First-principles data

(Na, Ta) co-substituted perovskite BaTiO3 (1 Na on Ba sites and 1 Ta on Ti sites per 8 formula units), one quasi-random cell, stress-free, space group Cm, pseudocubic axes a ≤ b ≤ c, single domain at 0 K and fixed strain by PBEsol (remark: the same calculation in r2SCAN+rVV10 missed its lab check; the cell is polar, so this may be a frozen ferroelectric's response) → permittivity between fields of ±1 MV/cm (along b) 68.0, polarization induced by 1 MV/cm (along b, in the stiffer sense) 4.60 μC/cm², energy density stored at 1 MV/cm (along b, in the stiffer sense) 2.20 J/cm³, polarization induced by 1 MV/cm (along b, in the softer sense) 7.27 μC/cm², energy density stored at 1 MV/cm (along b, in the softer sense) 4.14 J/cm³
(Na, Nb) co-substituted perovskite BaTiO3 (4 Na on Ba sites and 4 Nb on Ti sites per 8 formula units), one quasi-random cell, stress-free, space group Cc, pseudocubic axes a ≤ b ≤ c, single domain at 0 K and fixed strain by PBEsol (remark: the same calculation in r2SCAN+rVV10 missed its lab check; seems to include a switch that may be irreversible; the cell is polar, so this may be a frozen ferroelectric's response) → permittivity between fields of ±1 MV/cm (along a) 231, polarization induced by 1 MV/cm (along a, in the stiffer sense) 7.42 μC/cm², energy density stored at 1 MV/cm (along a, in the stiffer sense) 3.35 J/cm³, polarization induced by 1 MV/cm (along a, in the softer sense) 33.39 μC/cm², energy density stored at 1 MV/cm (along a, in the softer sense) 10.07 J/cm³
perovskite-type SrZrO3 in which tin replaces 6 of the zirconium atoms in 8 formula units, one quasi-random cell, stress-free, space group P21/m, pseudocubic axes a ≤ b ≤ c, single domain at 0 K and fixed strain by r²SCAN+rVV10 with PBEsol's Born charges and ε∞ (remark: not checked against measurements) → permittivity between fields of ±1 MV/cm (along c) 19.6, polarization induced by 1 MV/cm (along c) 1.65 μC/cm², energy density stored at 1 MV/cm (along c) 0.82 J/cm³
(In, F) co-substituted perovskite BaZrO3 (1 In on Zr sites and 1 F on O sites per 8 formula units), lowest arrangement found, stress-free, space group Pm, pseudocubic axes a ≤ b ≤ c, single domain at 0 K and fixed strain by LDA (remark: not checked against measurements; the cell is polar, so this may be a frozen ferroelectric's response) → permittivity between fields of ±1 MV/cm (along b) 44.9, polarization induced by 1 MV/cm (along b, in the stiffer sense) 3.89 μC/cm², energy density stored at 1 MV/cm (along b, in the stiffer sense) 1.94 J/cm³, polarization induced by 1 MV/cm (along b, in the softer sense) 3.90 μC/cm², energy density stored at 1 MV/cm (along b, in the softer sense) 1.91 J/cm³
BaZrO3 perovskite (1 In replacing Zr, 1 H interstitial, 8-f.u. cell), lowest arrangement found, stress-free, space group Pm, pseudocubic axes a ≤ b ≤ c, single domain at 0 K and fixed strain by r²SCAN+rVV10 with PBEsol's Born charges and ε∞ (remark: not checked against measurements) → permittivity between fields of ±1 MV/cm (along b) 45.7, polarization induced by 1 MV/cm (along b, in the stiffer sense) 3.94 μC/cm², energy density stored at 1 MV/cm (along b, in the stiffer sense) 1.95 J/cm³, polarization induced by 1 MV/cm (along b, in the softer sense) 3.97 μC/cm², energy density stored at 1 MV/cm (along b, in the softer sense) 1.98 J/cm³
Ca4Hf3O10 in the Ruddlesden-Popper structure, (001) film at 0% biaxial strain, space group P21/c, the ideal Ruddlesden-Popper cell's axes a ≤ b, single domain at 0 K and fixed strain by LDA (remark: not checked against measurements; the Ruddlesden-Popper cell can't hold tilts that may lower it) → permittivity between fields of ±1 MV/cm (normal to the film) 23.6, polarization induced by 1 MV/cm (normal to the film) 2.00 μC/cm², energy density stored at 1 MV/cm (normal to the film) 1.00 J/cm³
NaTaO3 in its perovskite form, (111) film at +2% biaxial strain, space group P21/c, pseudocubic axes a ≤ b ≤ c, single domain at 0 K and fixed strain by PBEsol (remark: the same calculation in r2SCAN+rVV10 missed its lab check; the soft mode is very sensitive to the pseudopotentials) → permittivity between fields of ±1 MV/cm (normal to the film) 174, polarization induced by 1 MV/cm (normal to the film) 15.33 μC/cm², energy density stored at 1 MV/cm (normal to the film) 6.26 J/cm³
rutile-type TiO2 with 1 Sc and 1 V substituted on the Ti sublattice per 16-formula-unit cell, lowest arrangement found, stress-free, space group Cm, the ideal rutile cell's axes a ≤ b, single domain at 0 K and fixed strain by LDA (remark: the same calculation in r2SCAN+rVV10 missed its lab check; the cell is polar, so this may be a frozen ferroelectric's response; undoped rutile TiO2 comes out much too soft) → permittivity between fields of ±1 MV/cm (along c) 196, polarization induced by 1 MV/cm (along c, in the stiffer sense) 16.51 μC/cm², energy density stored at 1 MV/cm (along c, in the stiffer sense) 7.79 J/cm³, polarization induced by 1 MV/cm (along c, in the softer sense) 18.02 μC/cm², energy density stored at 1 MV/cm (along c, in the softer sense) 8.64 J/cm³
rutile-type TiO2 with 4 substitutional Sb and 1 vacancy, both on the Ti sublattice, per 16 formula units, lowest arrangement found, stress-free, space group C2/m, the ideal rutile cell's axes a ≤ b, single domain at 0 K and fixed strain by PBEsol (remark: the same calculation in r2SCAN+rVV10 missed its lab check; the rutile cell can't hold a distortion that may lower it; undoped rutile TiO2 comes out much too soft) → permittivity between fields of ±1 MV/cm (along b) 107, polarization induced by 1 MV/cm (along b) 9.34 μC/cm², energy density stored at 1 MV/cm (along b) 3.57 J/cm³
perovskite BaTiO3 with 2 Bi for Ba and 2 Sc for Ti in 8 formula units, one quasi-random cell, stress-free, space group Cm, pseudocubic axes a ≤ b ≤ c, single domain at 0 K and fixed strain by LDA (remark: the same calculation in r2SCAN+rVV10 missed its lab check; the field probably drives it into or near another form; the cell is polar, so this may be a frozen ferroelectric's response) → permittivity between fields of ±1 MV/cm (along b) 112, polarization induced by 1 MV/cm (along b, in the stiffer sense) 8.84 μC/cm², energy density stored at 1 MV/cm (along b, in the stiffer sense) 5.08 J/cm³, polarization induced by 1 MV/cm (along b, in the softer sense) 10.81 μC/cm², energy density stored at 1 MV/cm (along b, in the softer sense) 5.87 J/cm³
perovskite BaZrO3 supercell of 8 formula units with 1 Ba vacancy and 1 O vacancy, lowest arrangement found, stress-free, space group Amm2, pseudocubic axes a ≤ b ≤ c, single domain at 0 K and fixed strain by PBEsol (remark: not checked against measurements) → permittivity between fields of ±1 MV/cm (along c) 42.4, polarization induced by 1 MV/cm (along c) 3.67 μC/cm², energy density stored at 1 MV/cm (along c) 1.82 J/cm³
anatase TiO2/SiO2 (001) superlattice, 5 and 1 cation planes in turn, stress-free, space group I-4m2, the ideal anatase cell's axes a ≤ b, single domain at 0 K and fixed strain by PBEsol (remark: the same calculation in r2SCAN+rVV10 missed its lab check; functionals give different space groups) → permittivity between fields of ±1 MV/cm (normal to the layers) 19.4, polarization induced by 1 MV/cm (normal to the layers) 1.63 μC/cm², energy density stored at 1 MV/cm (normal to the layers) 0.82 J/cm³
rock-salt CaO with 8 Ba for Ca in 16 formula units, one quasi-random cell, stress-free, space group P1, pseudocubic axes a ≤ b ≤ c, single domain at 0 K and fixed strain by LDA (remark: not checked against measurements) → permittivity between fields of ±1 MV/cm (along b) 32.0, polarization induced by 1 MV/cm (along b, in the stiffer sense) 2.30 μC/cm², energy density stored at 1 MV/cm (along b, in the stiffer sense) 1.12 J/cm³, polarization induced by 1 MV/cm (along b, in the softer sense) 3.19 μC/cm², energy density stored at 1 MV/cm (along b, in the softer sense) 1.76 J/cm³
(001)-oriented rock-salt MgO/ZnO superlattice, 2 and 1 cation planes in turn, stress-free, space group I4/mmm, pseudocubic axes a ≤ b, single domain at 0 K and fixed strain by LDA (remark: not checked against measurements; r2SCAN+rVV10 misses the rise in permittivity seen in real (Be,Mg)O films) → permittivity between fields of ±1 MV/cm (normal to the layers) 12.3, polarization induced by 1 MV/cm (normal to the layers) 1.00 μC/cm², energy density stored at 1 MV/cm (normal to the layers) 0.50 J/cm³
anatase TiO2 with 4 Mg for Ti and 8 Sb for Ti in 12 formula units, lowest arrangement found, stress-free, space group Cm, the ideal anatase cell's axes a ≤ b, single domain at 0 K and fixed strain by PBEsol (remark: the same calculation in r2SCAN+rVV10 missed its lab check; the gap is narrow, which makes responses unsure) → permittivity between fields of ±1 MV/cm (along a) 10.3, polarization induced by 1 MV/cm (along a) 0.82 μC/cm², energy density stored at 1 MV/cm (along a) 0.41 J/cm³
Ti-site co-substituted BaTiO3 perovskite (1 Mg + 1 W, 8-f.u. cell), lowest arrangement found, stress-free, space group Cm, pseudocubic axes a ≤ b ≤ c, single domain at 0 K and fixed strain by r²SCAN+rVV10 with PBEsol's Born charges and ε∞ (remark: this method missed its lab check; seems to include a switch that may be irreversible; the cell is polar, so this may be a frozen ferroelectric's response) → permittivity between fields of ±1 MV/cm (along b) 128, polarization induced by 1 MV/cm (along b, in the stiffer sense) 5.10 μC/cm², energy density stored at 1 MV/cm (along b, in the stiffer sense) 2.28 J/cm³, polarization induced by 1 MV/cm (along b, in the softer sense) 17.45 μC/cm², energy density stored at 1 MV/cm (along b, in the softer sense) 5.76 J/cm³